| formula | symmetry | functional | lattice thermal conductivity along the most conductive direction at 300 K (BTE, r2SCAN) [W m⁻¹ K⁻¹] |
|---|---|---|---|
| AgCuTiTe3 | C2/m | r2SCAN+rVV10 | 2.16 |